Calculated properties

r2SCAN predicts that an H atom (neighbours Zn at 1.61 Å (which has 3 O), Ga at 1.90 Å (5 O); nearest O at 2.55 and 2.55 Å) at an O vacancy holding one H (charge -1; as H on metal; the missing O was bonded to 1 In, 1 Ga and 1 Zn; nearest metals In at 1.6 Å, Ga at 1.7 Å, Zn at 2.5 Å, Zn at 2.7 Å and Ga at 3.7 Å) in amorphous form of InGaZnO$_{4}$ (remark: such values missed their lab check, which had only other elements; a learned potential made the glass; metals trap two of the electrons, and in HSE06 such forms are almost never as stable as charge +1) has an electric quadrupole coupling constant C_Q of the ²H nucleus of 0.061 MHz and a quadrupole asymmetry parameter η of 0.32.